First-principles data

LaN2 [#139], point defect Va_La^0, 24-atom host supercell by DFT (LDA) -> average DOS within approximately ±0.4 eV of the Fermi level 0.615 states/eV per atom